1. monoclinic ZrO2 (P21/c), Be on Zr's site, charge 0, atom: Zr with 7 O at 2.04 to 2.29 Å and 1 Be at 2.79 Å, 2.8 Å from the defect: r2SCAN meta-GGA (remark: metastable, as the same atoms form a lower defect) QTAIM atomic charge of Zr in the ground state 2.65 e, defect-induced change in the Bader charge on zirconium -0.01 e
2. polar orthorhombic (Pca21) HfO2 with Na on 6.25% of the cation sites and compensating vacancies on 4.69% of the O sites, stress-free, one quasi-random Hf30Na2O61 cell, single domain, axis 1 the long one and 3 along the polarization as counted from fluorite: HSE06 hybrid DFT (remark: not checked against measurements; the polar phase is strongly distorted; functionals disagree widely) e33 piezoelectric coefficient 0.00 C/m2
3. Ca/W co-doped tetragonal HfO2 (P42/nmc) with 3.12% Ca and 3.12% W on the cation sites, stress-free, one quasi-random Hf30CaWO64 cell: DFT-LDA (remark: the same calculation in r2SCAN+rVV10 missed its lab check) relative energy with respect to the ferroelectric Pca2_1 phase 47.3 meV per formula unit
4. atomic N adsorbed on graphite(0001), coverage 0.77 per nm²: RPBE-D3//r2SCAN+rVV10 (remark: not checked against measurements) adsorbate binding energy Eb (more negative = stronger binding) -0.55 eV, adsorption energy using one-half the total energy of free N2 as the zero 4.50 eV